DFT results

| compound | space group | case | theory | mobility of electrons in the photodiode [cm²/(V s)] | mobility of holes in the photodiode [cm²/(V s)] |
|---|---|---|---|---|---|
| Au7 Cu1 O24 Se8 | P-1 | wavelength: 1310, thickness: 1000, diameter: 30, bias: 2, gap: HSE06, bands: semilocal | AMSET (on r2SCAN's bands) | 1.3 | 2.9 |
| KLiO | P4/nmm | wavelength: 193, thickness: 1000, diameter: 30, bias: 2, gap: HSE06, bands: semilocal | AMSET (on r2SCAN's bands) | 27.3 | 3.5 |
| GaAl2N3 | Cmc21 | wavelength: 213, thickness: 1000, diameter: 30, bias: 2, gap: G0W0, bands: semilocal | AMSET (on r2SCAN's bands) | 792.9 | 75.7 |